compound & case & functional & remark & result \\
\hline
Mo(110) with 3.6 F per nm² on its terrace & etch step *MoOF + *F → MoOF2(g) (the Mo is an adatom, and takes F from the terrace), 1.12 nm² cell & r2SCAN+rVV10 & - & atomic charge of the reacting F atom at the transition state from Bader analysis -0.72 e \\
Ru(0001) with a terrace F coverage of 8.9 nm⁻² & etch step *RuO + *F → RuOF(g) (the Ru is an adatom, and takes F from the terrace), 1.01 nm² cell & r2SCAN+rVV10 & a structure isn't fully relaxed & atomic charge of the reacting F atom at the transition state from Bader analysis -0.64 e \\
AlF3 (amorphous) & ligand transfer F* + AlCl(CH3)2 → CH3* + AlFCl(CH3), which hands CH3 to a top Al atom (originally bonded to 5 F), 1.39 nm² cell & r2SCAN+rVV10 & one site of one small amorphous model & atomic charge of the reacting F atom at the transition state from Bader analysis -0.92 e; atomic charge of the reacting C atom at the transition state from Bader analysis -0.71 e \\
amorphous Al2O3 with 7.2 F per nm² & reaction Ru(tmm)(CO)3 → Ru(tmm)(CO)2* + CO (Ru(tmm)(CO)3 = tricarbonyl(trimethylenemethane)ruthenium), 1.11 nm² cell & r2SCAN+rVV10 & one patch of a glass that a learned potential made; the slab has a lower form & atoms-in-molecules (AIM) charge of the reacting F atom at the transition state -0.88 e; atoms-in-molecules (AIM) charge of the reacting Ru atom at the transition state 0.93 e; atoms-in-molecules (AIM) charge of the reacting C atom at the transition state 1.12 e \\
W(110) with a terrace F coverage of 3.5 nm⁻² & etch step *WO + *F → WOF(g) (the W is an adatom, and takes F from the terrace), 1.13 nm² cell & r2SCAN+rVV10 & the saddle may be that of another motion & atomic charge of the reacting F atom at the transition state from Bader analysis -0.74 e \\
aminated monoclinic HfO2(001) surface carrying 3.8 μ-NH2 and 3.8 μ-OH groups per nm² & etch step *Hf + *NH2 + HF(g) + NH3(g) → *Hf-F + NH3(g) + NH3(g) (HF turning NH2 into NH3, with NH3 as the proton's relay), 1.06 nm² cell & r2SCAN+rVV10 & the surface is metastable, as it has a lower form & atomic charge of the reacting F atom at the transition state from Bader analysis -0.79 e \\
Rh(111) with a terrace F coverage of 9.1 nm⁻² & etch step *RhF + *F → RhF2(g) (the Rh is an adatom, and takes F from the terrace), 0.99 nm² cell & r2SCAN+rVV10 & r2SCAN+rVV10's magnetism here may be an artefact & atomic charge of the reacting F atom at the transition state from Bader analysis -0.60 e \\
LaF3 (0001) surface & ligand transfer F* + Al(CH3)3 → CH3* + AlF(CH3)2, which hands CH3 to a top La atom (originally bonded to 9 F), 1.33 nm² cell & r2SCAN+rVV10 & - & atomic charge of the reacting F atom at the transition state from Bader analysis -0.89 e; atomic charge of the reacting Al atom at the transition state from Bader analysis 2.42 e; atomic charge of the reacting C atom at the transition state from Bader analysis -0.44 e \\